DFT results

wurtzite GaN, substitutional Mn impurity at the Ga site adjacent to a substitutional O impurity at the N site, charge 0, spin 5/2, about Cs symmetry, nucleus: Ga with 4 N at 1.90 to 1.96 Å, 3.19 Å from the atom with the most spin, mean of 2 alike by HSE (remark: the isotropic part lacks core polarization) → principal value of A(⁶⁹Ga) closest to zero 8.41 MHz, intermediate-magnitude principal value of the ⁶⁹Ga hyperfine tensor 9.25 MHz, largest-magnitude principal value of the ⁶⁹Ga hyperfine tensor 10.7 MHz